Q: What does r2SCAN on HSE06 geometries give for a pair made of Cl replacing O and the O vacancy in baddeleyite (ZrO2) (charge -2, spin 1/2, on the O site with 4 Zr at a mean 2.21 Å and the O site with 3 Zr at a mean 2.09 Å, about C1 symmetry, nucleus: Zr with 5 O at 2.13 to 2.45 Å and 1 Cl at 2.41 Å, 3.19 Å from the atom with the most spin) (remark: not checked against measurements)?
A: The quadrupole interaction constant eQV_zz/h for zirconium-91 is 17.0 MHz.

Task: estimate the HSE06 result for Fe replacing Hf in ordered Hf0.5Zr0.5O2 (Pc) (polar orthorhombic phase, Hf and Zr in alternate (001) planes, charge -1, spin 5/2, about C1 symmetry, nucleus: Zr with 7 O at 2.02 to 2.29 Å, 3.59 Å from the atom with the most spin) (remark: not checked against measurements; the sign means little, as η is near 1).
Answer: quadrupole interaction constant eQV_zz/h for zirconium-91 21.5 MHz and electric field gradient asymmetry parameter 0.96